| compound | case | functional | remark | bond-averaged O–Ag ICOHP for added O with 5-fold Ag coordination and at least one bonded Ag more than 0.6 Å above it [eV] | average O-Ag bond order (ICOBI) for added O bonded to 5 Ag (at least one of them more than 0.6 Å above the O) |
|---|---|---|---|---|---|
| Ag(100) surface carrying 18.1 adsorbed oxygen atoms per nm², with no termination before adsorption | 1.33 nm² supercell | r²SCAN+rVV10 | a rebuilt layer, which a real surface needn't reach; from a provisional projection; the slab may be too thin | -1.55 | 0.23 |